First-principles data

[r2SCAN] Cs1 I2 Li1 (space group Immm, #71): formation energy = -1.72 eV per atom
[LDA] beta-Y2Si2O7 (space group C2/m), Au substituting for Si, 1 in 6 (remark: doubtful: it includes the strain energy of another functional's geometry): energy of substitution = 11.81 eV
[r2SCAN+D3(BJ)] Sb2 Se1 Te2 (space group P2/m, #10), 2D form, 2-layer stack: cleavage energy Ecl = 0.32 J/m²
[r2SCAN] Bi5 Sr8 Zn1 (space group I-4, #82): density of states within about 0.4 eV of the Fermi energy = 0.387 states/eV per atom